DFT results

Within SOGGA11, a neutral zirconium antisite on the nickel site (site 4 of 4) in FeNi9Zr2 (space group P4/mmm) (48-atom cell, from the pure elements) (remark: doubtful: it includes the strain energy of another functional's geometry) is found to have a defect formation energy of 1.57 eV.

Within RS-DDH, aluminum-site cadmium in AlNbO5Sr (space group C2/c) (1 in 4) is found to have a calculated largest gap near E_F of 3.560 eV, a calculated gap between the highest occupied and lowest unoccupied levels of 0.923 eV, a total spin moment per cell of 1 μB and a largest on-site spin moment of 0.312 μB.

Within GGA-PBEsol, CoFe8PdPt6 (space group P-1) is found to have an E_f of -0.14 eV atom⁻¹.

A neutral Ta vacancy (site 3 of 3) in Ta6Nb2CN3 (space group P2/m) (24-atom cell, from the pure elements) was studied in MS1 (remark: doubtful: it includes the strain energy of another functional's geometry), where its defect formation energy equals 2.56 eV.

Within GGA-PBEsol, a CoFe2Ni2Pt(110) slab (space group P4mm) (3.6 Å film) is found to have a surface energy per unit area of 2.52 J m⁻².

Within HISS, a Ca6FO5(010) slab (space group C2/m) (15.2 Å film) is found to have a density of states within about 0.2 eV of the Fermi energy of 0.097 states/eV per atom.

Within r2SCAN+rVV10, a neutral O interstitial in Ni2CuAl3 (space group P21/m) (24-atom cell, from the pure elements) is found to have a defect formation energy of -0.92 eV.

Within PET-MAD-S 1.6 (machine-learned potential), a Cu2S3Zr(001) slab (space group C2/m) (12.8 Å film) is found to have a surface energy per unit area of 0.45 J m⁻².

Tellurium-site arsenic in CuGaTe4Zn2 (space group I-42m) (1 in 20) was studied in SevenNet-0 (machine-learned potential), where its substitution energy E_sub equals 0.66 eV.

Within GGA-PBEsol, Cu3O (space group P-31m) is found to have a density of states within about 0.4 eV of the Fermi energy of 0.276 states/eV per atom.

Within GGA-PBEsol, the neutral cadmium vacancy (site 6 of 6) in Cd6S2SeTe3 (space group P3m1) (36-atom cell, from the pure elements) is found to have a defect formation energy of 2.69 eV.

a BaRh2Sb(10-10) slab (space group R-3m) (5.2 Å film) was studied in r2SCAN meta-GGA, where its surface energy per unit area equals 0.86 J m⁻².